DFT results

r2SCAN meta-GGA run on Sc3Ru2 (I4/mmm) finished: minimum scandium–ruthenium bond distance d_min = 2.69 Å
r2SCAN meta-GGA run on Y₃Rh₄Si₄ (#71) finished: Si–Si nearest-neighbor distance = 2.35 Å, minimum rhodium–silicon bond distance d_min = 2.37 Å, minimum yttrium–silicon bond distance d_min = 3.06 Å
r2SCAN meta-GGA run on LaMgGa₂Al₂ (#164) finished: interband imaginary permittivity ε″ at 3 eV = 16, interband imaginary permittivity ε″ at 5 eV = 7.7
r2SCAN+rVV10 run on In(IO₃)₂(OH)·H₂O (#2) finished: K_0 = 32 GPa
r2SCAN meta-GGA run on Ba₂PdSn₆ (#164) finished: Bader partial charge averaged over Ba sites = 1.22 e, Bader partial charge averaged over Pd sites = -0.77 e, Bader partial charge averaged over Sn sites = -0.28 e
GW (G0W0@r2SCAN) run on SrCaO₂ (#141) finished: theoretical min. direct gap = 6.01 eV, Z(VBM) = 0.77, quasiparticle residue at the bottom of the conduction band = 0.85, theoretical fundamental gap including spin–orbit effects = 5.99 eV, theoretical smallest same-k valence-to-conduction gap with SOC = 5.99 eV
r2SCAN shifted to the HSE06 gap+SOC run on MgInGaTe₄ (#82) finished: refractive index for 589 nm light polarised normal to the c axis = 3.33, real part of the refractive index for E ∥ c at 589 nm = 3.29
r2SCAN shifted to the HSE06 gap run on Ba₃Er₂O₅Cl₂ (#139) (remark: 4f levels left out) finished: direct absorption onset at α = 1 μm⁻¹ = 6.04 eV, theoretical absorption edge offset above E_g = 0.82 eV, direct absorption onset at α = 10 μm⁻¹ = 6.45 eV, α at 589 nm (direct transitions only) = 0.00 per μm, limiting efficiency of a 0.5-micrometre-thick solar cell based on the direct absorption spectrum = 0.0 %
r2SCAN meta-GGA run on KCu2(SO4)2(OH)2 (C2/m) finished: electric field gradient (EFG) V_zz at potassium nuclei = -0.71 ×10²¹ V/m², electric field gradient asymmetry η at the potassium nucleus = 0.56, K quadrupolar coupling magnitude = 1.04 MHz, highest NQR transition frequency for K = 0.548 MHz, electric field gradient (EFG) V_zz at copper nuclei = -17.5 ×10²¹ V/m², electric field gradient asymmetry η at the copper nucleus = 0.06
r2SCAN meta-GGA run on SrLa₂YCo (#123) finished: electric field gradient (EFG) V_zz at strontium nuclei = 0.70 ×10²¹ V/m², electric field gradient asymmetry η at the strontium nucleus = 0.00, Sr quadrupolar coupling magnitude = 5.17 MHz, highest NQR transition frequency for Sr = 0.861 MHz, electric field gradient (EFG) V_zz at lanthanum nuclei = -3.84 ×10²¹ V/m², electric field gradient asymmetry η at the lanthanum nucleus = 0.69
r2SCAN meta-GGA run on Sr3Zn2Ga9 (Immm) finished: electric field gradient (EFG) V_zz at zinc nuclei = 1.79 ×10²¹ V/m², electric field gradient asymmetry η at the zinc nucleus = 0.30, Zn quadrupolar coupling magnitude = 5.29 MHz, highest NQR transition frequency for Zn = 1.56 MHz
HSE06 hybrid DFT run on C₁₁H₉F₂N₃O (#2) finished: theoretical band gap E_g = 4.47 eV